Calculations on a neutral vacancy on the Se sublattice (VSe) (site 2 of 7) in ordered W₀.₇₅Mo₀.₂₅S₀.₂₅Se₁.₇₅ (P3m1) (pure-element reservoirs, 36-atom supercell) with PBE+D3(BJ) yield a defect formation enthalpy ΔHf of 3.08 eV.